Simulation summary

Ca5Sn3H in Fmmm, Pb substituting for Ca (4-fold site), 1 in 20 by HISS -> N(E) within ~0.4 eV of EF 0.300 states/eV per atom
Fe3CoNi12 in P4/mmm, point defect Cu_Ni (site 1 of 5), 8.33% Cu doping by PBEsol+DMFT -> highest long-lived on-site d-electron moment in the paramagnetic (PM) phase 2.571 μ_B, maximum short-time (τ = 0) d-shell moment 2.762 μ_B
HfFe6Ga6 in Immm, point defect V_Ga[0] (site 2 of 3), 26-atom supercell, referenced to the pure elements by r2SCAN -> ΔEf 2.5 eV
Zr3TiGe2 in Fmm2 by r2SCAN -> Ti–neighbour distance averaged over the 15 closest atoms 3.196 angstrom